Computed values

zincblende aluminum phosphide, point defect $\mathrm{Ag_{i}}$ by HSE06 (remark: a lower state may be missing; this method missed its lab check) -> highest stable charge state 1 e, lower end of the stable charge-state range 0.00 e